monoclinic BaBiO<sub>3</sub> (C2/m) by HSE → average distance from Ba to its 5 nearest neighbors 2.785 Å
Y<sub>2</sub>Co<sub>3</sub>Ge (R-3m), neutral Y-site vacancy, 24-atom cell by GGA-PBEsol (remark: doubtful: the cells may be in different spin or electronic states, so their differences needn't come from the stated change) → electronic DOS in a window of about ±0.4 eV centered on the Fermi energy 1.171 states/eV per atom
Cs4BeAsP (R3m) by PBE0+SOC → transverse wave speed c<sub>T</sub> in a polycrystalline solid 1.325 km/s, Debye temperature (elastic) 126.6 K
CoPdNi5 (R3m), (11-20) surface, 5.0 Å film by GGA-PBEsol → magnetic moment per atom 0.80 Bohr magnetons per atom
Mn<sub>2</sub>Rh<sub>3</sub>Ge(010) surface (Cmmm), 12.8 Å film by HSE → magnetic moment per atom 1.61 Bohr magnetons per atom
Al3B3P4As2 (P3m1), neutral B vacancy (next to 4 P), 48-atom cell by r²SCAN → maximum site-projected spin moment 0.085 Bohr magnetons
Ti<sub>4</sub>Ru<sub>5</sub>Ge(101) surface (P4/mmm), 6.0 Å film by HSE → calculated band gap E<sub>g</sub> 0.00 eV
Cs<sub>2</sub>Mg<sub>2</sub>KTlTe<sub>4</sub> (Cm) by PET-OMAD-S (machine-learned potential) → Debye temperature (elastic) 116.0 K
CaMnFeSi<sub>2</sub>(100) surface (I-4m2), 5.8 Å film by HISS → calculated band gap E<sub>g</sub> 0.00 eV
Ni<sub>3</sub>AgCo<sub>2</sub>Sn<sub>2</sub> (Pm) by GGA-PBEsol → cell volume per atom 13.3 Å³/atom
ordered LaPdSi<sub>0.5</sub>Ge<sub>1.5</sub> (Amm2) by SCAN+rVV10 (remark: doubtful: it includes the strain energy of another functional's geometry) → excess enthalpy over a mechanical mixture of Cmcm LaPdGe<sub>2</sub> and Cmcm LaPdSi<sub>2</sub> 18.80 meV per atom
CoNi<sub>4</sub>(001) surface (I4/m), 3.5 Å film by BLYP → electronic DOS in a window of about ±0.2 eV centered on the Fermi energy 1.527 states/eV per atom, spin polarization around the Fermi energy -71.57 %, maximum site-projected spin moment 1.878 Bohr magnetons